With r²SCAN, we obtain for Ba₂F₂BrI [#99] a calculated widest gap near the Fermi level of 4.899 eV and a calculated gap between filled and empty levels of 4.899 eV.
Calculations on a substitutional Sb impurity at the Bi site (3-fold site) in HP-Bi₂O₃ (1 in every 16 substituted) with DSH yield a calculated widest gap near the Fermi level of 3.061 eV and a calculated gap between filled and empty levels of 3.061 eV. Experiment gives undoped Bi2O3 (α) a band gap of 2.85 eV (indirect).